Computed values

InGa₃Al₂N₆ in P3m1, Cd-on-Al substitution (site 2 of 2), 1 of 6 replaced by PBE (remark: doubtful: the moment doesn't fit the electron count, so bands are partly filled on this k-mesh) -> cell spin magnetic moment 0.738 μ_B, maximum atom-resolved spin moment 0.231 μ_B